- CoNiCu3Al5 in P4mm: PET-OMat-S (machine-learned potential) compression modulus 134 GPa
- NaZn2AlSeS3 in Cm: r2SCAN shear modulus (VRH average) 21.55 GPa, Young's modulus (Voigt–Reuss–Hill average) 57.75 GPa, Γ-point frequency of the computational cell's topmost phonon branch 438.8 cm⁻¹, Poisson's ratio (Voigt–Reuss–Hill average) 0.340, polycrystalline P-wave velocity 5.118 km/s, shear sound speed (polycrystalline) 2.522 km/s
- RbCaSb (100) in No. 129, 8.0 Å thick: vdW-DF3-opt2 ionization potential 3.69 eV
- Fe₂PdB₂ in No. 127: HSE06 DOS within ~0.4 eV of EF 0.304 states/eV per atom, spin polarisation near the Fermi level -44.78 %, max. atomic spin moment ms 3.119 μB